Calculated properties

We ran r²SCAN on rhombohedral Pd2Cu3Cd4In (space group R-3m) and found that its formation energy is -0.18 eV/atom. When rhombohedral CsBiS2 (space group R-3m) is calculated with r2SCAN+rVV10, the formation energy is -0.94 eV/atom. When trigonal PdSb5 (space group P-3m1) (no spin) is calculated with r²SCAN, the formation energy is -0.05 eV/atom. We ran r2SCAN+rVV10 on orthorhombic KAu (space group Cmcm) and found that its formation energy is -0.26 eV/atom. We ran r²SCAN on triclinic SrSiHF7 (space group P1) and found that its formation energy is -3.34 eV/atom. When SiSeS (space group I212121) is calculated with r2SCAN+rVV10, the formation energy is -0.62 eV/atom. We ran r²SCAN on tetragonal Tl2HgI4 (space group I-42m) and found that its formation energy is -0.59 eV/atom. When tetragonal YNi4P2 (space group P42/mnm) is calculated with r2SCAN+rVV10, the formation energy is -0.88 eV/atom.